First-principles data

PBEsol + Kubo-Greenwood run on copper (Cu) [Fm-3m, cubic], Zr randomly substituted for Cu, concentration of 5.8 per 100 host sites, no thermal vibrations, isotropic average finished: residual (zero-temperature) resistivity = 67.1 uOhm cm, residual resistivity per unit defect concentration = 12 μΩ cm per % of sites
r²SCAN + Kubo-Greenwood on PBEsol geometries run on ruthenium metal (Ru) [P6_3/mmc, hexagonal], Ta randomly substituted for Ru, concentration of 12.0 per 100 host sites, no thermal vibrations, isotropic average finished: residual (zero-temperature) resistivity = 36.3 uOhm cm, residual resistivity per unit defect concentration = 3.0 μΩ cm per % of sites
LDA + Kubo-Greenwood on PBEsol geometries run on titanium disilicide (TiSi2) [Fddd, orthorhombic], Cr randomly substituted for Ti, 9% of Ti sites, equivalent to 2.9 per 100 total lattice sites, no thermal vibrations, isotropic average (remark: the extrapolation to zero broadening is over 20% unsure) finished: residual (zero-temperature) resistivity = 28.5 uOhm cm, residual resistivity per unit defect concentration = 10 μΩ cm per % of sites
PBEsol + Kubo-Greenwood run on tungsten (W) [Im-3m, cubic], Ni randomly substituted for W, concentration of 3.0 per 100 host sites, no thermal vibrations, isotropic average finished: residual (zero-temperature) resistivity = 20.8 uOhm cm, residual resistivity per unit defect concentration = 6.9 μΩ cm per % of sites
LDA + Kubo-Greenwood on PBEsol geometries run on a-W45Si30N25, rapidly cooled from the melt, vibrations excluded (remark: the same calculation in r2SCAN missed its lab check on glasses; its elements have begun to separate, so it may depend on the cell's size; quenched so fast that a real film may be bonded otherwise; a learned potential made the glass) finished: ρ(T → 0) = 249 uOhm cm
r²SCAN + Kubo-Greenwood on PBEsol geometries run on trinickel silicide (Ni3Si) [Pm-3m, cubic], anti-site disordering, LRO parameter S = 0.74 (S = 1 ordered, S = 0 random), ferromagnetic starting moments, static lattice, direction-averaged, two-current model with spin channels in parallel (remark: not checked against measurements; spin mixing could raise it; unreliable and perhaps mostly an artifact, as the method gives even the perfect crystal a sizable resistivity; the host has few or slow carriers, so it may be off severalfold; this functional tends to overestimate metals' moments) finished: residual (zero-temperature) resistivity = 135 uOhm cm
PBEsol + Kubo-Greenwood run on scandium trialuminide (Al3Sc) [Pm-3m, cubic], Si randomly substituted for Al, 16% of Al sites, equivalent to 12.0 per 100 total lattice sites, no thermal vibrations, isotropic average finished: residual (zero-temperature) resistivity = 20.2 uOhm cm, residual resistivity per unit defect concentration = 1.7 μΩ cm per % of sites
r²SCAN + Kubo-Greenwood on PBEsol geometries run on NiAl [Pm-3m], randomly placed Mo atoms on Ni sites, 6.1 per 100 lattice sites, or 12% of the Ni sites, atoms at rest, averaged over directions finished: residual (zero-temperature) resistivity = 66.2 uOhm cm, residual resistivity per unit defect concentration = 11 μΩ cm per % of sites
LDA + Kubo-Greenwood on PBEsol geometries run on a-W36Si54C10, rapidly cooled from the melt, vibrations excluded (remark: the same calculation in r2SCAN missed its lab check on glasses; glasses richer in Si come out far too low; a learned potential made the glass) finished: ρ(T → 0) = 240 uOhm cm
PBEsol + Kubo-Greenwood run on cobalt disilicide (CoSi2) [Fm-3m, cubic], C atoms randomly occupying interstitial sites, 2.9 per 100 lattice sites, begun near sites of Co, with those atoms pushed between the sites instead, atoms at rest, averaged over directions (remark: not checked against measurements) finished: residual (zero-temperature) resistivity = 90.2 uOhm cm, residual resistivity per unit defect concentration = 31 μΩ cm per % of sites